Ru2Ni6GeSi3 (space group Pm); PBEsol; Ru-site bond length averaged over the 13 nearest neighbours: 2.610 Å
ordered RuGe0.5Si0.5 (space group P2_1); PBE; Ru-site bond length averaged over the 13 nearest neighbours: 2.756 Å